DFT results

compound & system & theory & remark & quadrupole coupling C_Q of ¹⁷O [MHz] & field-gradient asymmetry η \\
\hline
a-In-Ga-O (cation ratio In:Ga = 1:2) & O atom (bonded to 2 In and 2 Ga at 1.90 to 2.29 Å), defect-free, quenched sample 3 & r2SCAN & such values missed their lab check; a learned potential made the glass; the sign means little, as η is near 1 & -2.78 & 0.90 \\